Simulation summary

Calculations on an In atom (with a share of the trapped electrons; neighbours O at 2.17, 2.20 and 2.20 Å; nearest metal Zn at 2.54 Å; 2.87 Å from the defect) at an O vacancy (charge 0; the missing O was bonded to 2 In, 1 Ga and 1 Zn; nearest metals Ga at 2.0 Å, Zn at 2.5 Å, In at 2.6 Å, In at 2.9 Å and Zn at 3.3 Å) in reduced-density amorphous InGaZnO₄ (ρ = 4.75 g cm⁻³) with r2SCAN ΔSCF (remark: not checked against measurements; a learned potential made the glass) yield an In 3d core-level binding energy shift relative to the In average in the defect-free film of -0.29 eV.